Calculated properties

rev-vdW-DF2 gives Ru(dmbd) adsorbed on Ru(10-15) (dmbd: 2,3-dimethylbutadiene) a q_Bader(ads) of -0.26 e, a work function change upon adsorption at one adsorbate per 1.35 nm² of -0.71 eV and an ω_max of the adsorbate (harmonic) of 3050 1/cm.

rev-vdW-DF2 gives CH2CH2CHC* on Ir(211) a q_Bader(ads) of -0.41 e, a work function change upon adsorption at one adsorbate per 1.09 nm² of -0.52 eV and an ω_max of the adsorbate (harmonic) of 2982 1/cm.

rev-vdW-DF2 gives SiH4 on (CH3)3CN/Mo(110) at a precoverage of 1.7 (CH3)3CN/nm² (supercell area of 1.75 nm²) (remark: an adsorbed state may be short-lived; it may split as it lands) a q_Bader(ads) of -0.71 e, a work function shift upon adsorption of -0.02 eV and an ω_max of the adsorbate (harmonic) of 2124 1/cm.

r²SCAN+rVV10 gives NbCl5 on amorphous SiO2 with 4.1 OH/nm² (coverage 0.69 × 10¹⁴ cm⁻², molecular state) (remark: one small patch, and a learned potential made the glass; the surface is metastable, as it has a lower form) a total Bader charge summed over the adsorbate atoms, net of nuclear charge of -0.05 e and a VL shift upon adsorption of 0.32 eV.

rev-vdW-DF2 gives CCCO* on Rh(211) a q_Bader(ads) of -0.57 e, a work function change upon adsorption at one adsorbate per 1.07 nm² of 0.41 eV and an ω_max of the adsorbate (harmonic) of 1852 1/cm.

rev-vdW-DF2 predicts that RuF4 adsorbed on Al-terminated RuAl(100) with 9.3 × 10¹⁴ atoms/cm² of predeposited Al (supercell area of 1.07 nm²) (remark: an adsorbed state may be short-lived) has a q_Bader(ads) of -3.33 e, a work function shift upon adsorption of 0.31 eV and an ω_max of the adsorbate (harmonic) of 468 1/cm.